According to vdW-DF-cx, Zn replacing Ni in tetragonal NiNa2H4 (I4/mmm) (site fraction 1/9) has an electronic density of states near the Fermi level (within about 0.4 eV) of 0.148 states/eV per atom.